Within r2SCAN+rVV10, ScHf5CuTe2 (Amm2) is found to have a ρ_calc of 11.24 g/cc, an energy above the convex hull of competing phases of 62 meV/atom, a cohesive energy of 5.70 eV per atom and a N(EF) of 0.56 per eV per atom. Within DFT-r2SCAN, GdIn3O6 (Ia-3) is found to have a cell volume per atom of 14 Å^3/atom. PtAu3 (P6_3/mmc) was studied in DFT-r2SCAN, where its E_form equals 0.0 eV per atom. YAl(BO3)2 (R-3) was studied in DFT-r2SCAN, where its E_form equals -3.2 eV per atom. Zn3Al (P4/mmm) was studied in DFT-r2SCAN, where its majority-minus-minority spin polarisation of the current equals 0.00 %, its minimum directional plasma frequency equals 11.05 eV, its ħω_p (largest principal component) equals 11.43 eV, its bulk resistivity times mean free path, ρ0λ equals 6.2 10⁻¹⁶ Ω m², its ρλ along the best axis equals 6.2 10⁻¹⁶ Ω m² and its ρλ figure of merit along the least favorable axis equals 6.4 10⁻¹⁶ Ω m². Within r2SCANh, LaSbS3 (P2_1/c) is found to have a calculated direct band gap of 2.28 eV, a calculated band-gap energy (incl. SOC) of 2.23 eV, a ρ_calc of 4.67 g/cc and an energy above the convex hull of competing phases of 14 meV/atom. Within r2SCAN+DMFT at 600 K with a fixed double counting, Co7Ni (P-6m2) (double counting: fixed, bands: r2scan, kelvin: 600) is found to have a relative change in ρ at one-tenth of the assumed scattering rate of 34 % and an electronic thermal conductivity κe in the paramagnetic state at 600 K from DMFT of 40.2 W m⁻¹ K⁻¹. Within DFT-r2SCAN, Pd2CuBe3 (P4/mmm) is found to have a majority-minus-minority spin polarisation of the current of 0.00 %, a minimum directional plasma frequency of 7.06 eV, a ħω_p (largest principal component) of 7.69 eV, a bulk resistivity times mean free path, ρ0λ of 9.1 10⁻¹⁶ Ω m², a ρλ along the best axis of 8.0 10⁻¹⁶ Ω m² and a ρλ figure of merit along the least favorable axis of 9.8 10⁻¹⁶ Ω m². Within the Bethe-Salpeter equation for an X-ray absorption spectrum (on r2SCAN's bands), fluorite-type strontium difluoride is found to have a BSE absorption cross-section at the first F K-edge peak of 2.06 Mb. Within r2SCAN+U, SrCeCu2O4 (P2/m) is found to have a bulk elastic modulus of 100 GPa. Within DFT-r2SCAN, NiPt3P8 (R-3) is found to have a ρ_calc of 8.15 g/cc, an energy above the convex hull of competing phases of 20 meV/atom and a cohesive energy of 4.75 eV per atom. Within DFT-r2SCAN, AlHf4N3 (10-12) (P6_3/mmc) is found to have a WF of 3.3 eV. MnGe3O8 (Cmmm) (temperature: 300) was studied in Boltzmann equation in r2SCAN (remark: without scattering by spins), where its mean κ_lat at room temperature obtained by solving the phonon Boltzmann equation with r2SCAN force constants equals 40.22 W m⁻¹ K⁻¹, its lowest directional κL at room temperature (r2SCAN) equals 32.4 W m⁻¹ K⁻¹ and its ratio of maximum to minimum directional lattice thermal conductivity at room temperature from the Boltzmann transport equation with the r2SCAN functional equals 1.61. Within G0W0 from PBEsol, Fe3Zn (Fm-3m) is found to have a G0W0/PBEsol hot-electron lifetime at 2 eV of 2.7 fs, an inelastic mean free path λ for electrons at 2 eV from one-shot GW with a PBEsol starting point of 1.0 nm, an inelastic mean free path λ for electrons at 5 eV from one-shot GW with a PBEsol starting point of 1.4 nm, a τh at 2 eV (G₀W₀, PBEsol starting point) of 2.7 fs, a hole λ_inel (2 eV, G₀W₀ on PBEsol) of 0.5 nm and a λ_maj/λ_min for 2 eV electrons (G0W0/PBEsol) of 21.7. Within DFT-r2SCAN, Na2ZnPbSn4 (Cc) is found to have an E_form of -0.1 eV per atom. Within DFT-r2SCAN, orthorhombic ZnSnN2 (Pna21) (temperature: 300, grain: 20) is found to have a r2SCAN-BTE phonon thermal conductivity at room temperature, maximised over all directions of 46.73 W m⁻¹ K⁻¹, a mean κ_lat at room temperature with no phonon–isotope scattering (r2SCAN phonon BTE) of 53.38 W m⁻¹ K⁻¹, a fractional four-phonon contribution to the inverse lifetime of heat-carrying phonons at room temperature from Boltzmann transport theory at the r2SCAN level of 6.0 %, a Λ50 at room temperature (phonon BTE, r2SCAN) of 281.9 nm, a lattice thermal conductivity along the a axis at room temperature from the Boltzmann transport equation with r2SCAN of 44.58 W m⁻¹ K⁻¹ and a κ_lat,b (300 K, BTE, r2SCAN) of 45.55 W m⁻¹ K⁻¹.